Crystal, Space group, Method, Remark, Electron effective mass [electron masses]
TlIn3H4S4, P1, rVV10, -, 0.29
Na2YScS4, P2/m, r2SCAN+D3(BJ), doubtful, 0.68
Al3Ga2NPAs3, Cm, DFT-LDA, -, 0.10
BeZn3O4, P-4m2, TASK, -, 0.32
SrCuO6I, P312, PBEsol+SOC, -, 2.13
ordered SnSe1.5S0.5, C2, DFT (r2SCAN), -, 0.29
Cs2Sn2PSb, P3m1, DFT (r2SCAN), -, 0.38
Cd4HgSe2Te3, Imm2, r2SCAN+rVV10, -, 0.06